Computed values

r²SCAN gives Cd2SeS (I-42d) a total magnetic moment per atom of 0.00 μ_B/atom.
r²SCAN gives Rh13Ru3 (Amm2) a total magnetic moment per atom of 0.00 μ_B/atom.
r²SCAN gives AlRuSc (I4mm) a total magnetic moment per atom of 0.00 μ_B/atom.
r²SCAN predicts that Hf6N (P-31c) has a total magnetic moment per atom of 0.00 μ_B/atom.
r²SCAN predicts that Ti8ON4 (P-4m2) has a total magnetic moment per atom of 0.00 μ_B/atom.
revTPSS gives TaRu3 (P-6m2) a total magnetic moment per atom of 0.00 μ_B/atom.
r2SCAN+rVV10 gives Tl5Mg7 (Cmmm) a total magnetic moment per atom of 0.00 μ_B/atom.
r²SCAN gives Mg8Pb (I4/mmm) a total magnetic moment per atom of 0.00 μ_B/atom.
r²SCAN predicts that Zr7PtO16 (P1) has a total magnetic moment per atom of 0.00 μ_B/atom.
r²SCAN predicts that Be4OsMo (F-43m) has a total magnetic moment per atom of 0.00 μ_B/atom.
r2SCAN+rVV10 predicts that Pb4SnSe5 (R-3m) has a total magnetic moment per atom of 0.00 μ_B/atom.
r2SCAN+rVV10 predicts that Zn7CdSe8 (F-43m) has a total magnetic moment per atom of 0.00 μ_B/atom.
rev-vdW-DF2 gives Sb8Te3 (R-3m) a total magnetic moment per atom of 0.00 μ_B/atom.
r²SCAN predicts that Mn13Fe3 (P4/mmm) has a total magnetic moment per atom of 1.30 μ_B/atom.
r2SCAN+rVV10 gives In24CuAs7Te24 (P1) a total magnetic moment per atom of 0.00 μ_B/atom.
r2SCAN+D4 gives GeSb2Se4 (R3m) a total magnetic moment per atom of 0.00 μ_B/atom.
r²SCAN predicts that Fe6HoGe6 (Cmcm) (remark: 4f moments left out) has a total magnetic moment per atom of 0.00 μ_B/atom.
r²SCAN gives Os2Sc (P63/mmc) a total magnetic moment per atom of 0.00 μ_B/atom.
r2SCAN+rVV10 predicts that PaRb3Se4 (Cmmm) has a total magnetic moment per atom of 0.00 μ_B/atom.
r2SCAN+rVV10 gives tetragonal YOF (P4/nmm) a total magnetic moment per atom of 0.00 μ_B/atom.
r2SCAN+rVV10 predicts that Ag3SrAs2 (P-3m1) has a total magnetic moment per atom of 0.00 μ_B/atom.
r2SCAN+U predicts that Ti2PbSrO6 (Amm2) has a total magnetic moment per atom of 0.00 μ_B/atom.
r2SCAN+rVV10 gives Au2TlBi2 (C2/m) a total magnetic moment per atom of 0.00 μ_B/atom.
r²SCAN gives Al3Co4Ti (I4/mmm) a total magnetic moment per atom of 0.00 μ_B/atom.